Simulation summary

Q: What does DFT (r2SCAN) give for CuAu-I-type GaSb0.5As0.5 (+1.6% isotropic strain within the (100) plane)?
A: The volume is 26.4 Å³ per atom.

Task: estimate the DFT (PBE) result for CoHfSi2 (#71).
Answer: magnetic moment 0.00 μB per atom

Q: What does DFT (PBEsol) give for ordered In0.5Ga0.5N (#26) (-0.75% strain applied along the [010] axis)?
A: The volume is 13.3 Å³ per atom.

Q: What does LAK give for Pd5PtGe2Si (#6) (remark: doubtful: it includes the strain energy of another functional's geometry)?
A: The formation energy is -0.48 eV per atom.